When an isolated pair of neutral Ru and Ba atoms (lowest electronic state found, relative to the separate atoms) is calculated with scalar-relativistic ωB97M-V (remark: not checked against measurements), the two-body interaction energy at 0.35 Å separation is 9057.6 eV, the two-body interaction energy at 0.4 Å separation is 6264.0 eV, the two-body interaction energy at 0.45 Å separation is 4523.4 eV, the two-body interaction energy at 0.5 Å separation is 3350.4 eV, the two-body interaction energy at 0.6 Å separation is 1895.6 eV and the two-body interaction energy at 0.7 Å separation is 1095.1 eV.

We ran r2SCAN+rVV10 on Mo-doped polar orthorhombic (Pca2_1) Hf0.5Zr0.5O2 with Mo on 12.5% of the cation sites and compensating vacancies on 6.25% of the cation sites (stress-free, one quasi-random Zr14Hf12Mo4O64 cell, uniform polarization reversal through the tetragonal structure) (remark: the tetragonal structure is distorted) and found that its mean anion–cation relative displacement is 0.399 Å and its effective charge of an anion over its travel is -1.90 e.

When a freestanding (011)-oriented ZrO2 thin film 12 cation layers thick, cut from the ferroelectric orthorhombic Pca2_1 phase (polar axis c, with 1 × (OH⁻ added on the positive face and H⁺ added on the negative face) per 38 Å² cell) is calculated with r2SCAN+rVV10 (remark: not checked against measurements), the separation of cation layers 7 and 8 (layer 1 at the face with positive polarization charge) is 1.785 Å, the separation of cation layers 8 and 9 (layer 1 at the face with positive polarization charge) is 1.810 Å, the separation of cation layers 9 and 10 (layer 1 at the face with positive polarization charge) is 1.767 Å, the separation of cation layers 10 and 11 (layer 1 at the face with positive polarization charge) is 1.875 Å and the separation of cation layers 11 and 12 (layer 1 at the face with positive polarization charge) is 1.622 Å.

When Mg on In's site in ZnInGaO4 [R3m] (ordered model, charge -1, no free-carrier scattering, 1e20 defects/cm³, 300 K, relaxation-time approximation) is calculated with PBEsol (partly with r2SCAN force constants) + T-matrix and Boltzmann transport (remark: the same calculation in r2SCAN missed its lab check on dopants that give free carriers; the defect's scattering is probably a little low; the real, disordered material conducts heat much less well), the phonon frequency f_50 at 50% of the accumulated κ_ph is 1.6 THz and the Λ_ph at 50% cumulative κ_ph is 210 nm.